At the MN12-SX level, calcite CCaO3 (+0.75% biaxial strain in the (10-10) plane) shows a theoretical band gap of 7.05 eV.
At the PET-MAD-S 1.6 (machine-learned potential) level, Ge5PbSn2 (space group No. 160) shows a formation energy of 0.14 eV per atom.